{"compound": "low-density amorphous structure of InGaZnO4 at 5.53 grams per cubic centimetre", "system": "Ga atom (bonded to 4 O at 1.83 to 1.88 Å), quenched, defect-free, sample ID 5", "method": "LAK on r²SCAN geometries", "remark": "such values missed their lab check; a learned potential made the glass", "quadrupole coupling C_Q of ⁷¹Ga [MHz]": 13.5}